1. AlSiO3 (space group P-31m, trigonal): HSE06+BSE (remark: doubtful: the reference from which the result counts may be unsound) binding energy of the first direct exciton 1.241 eV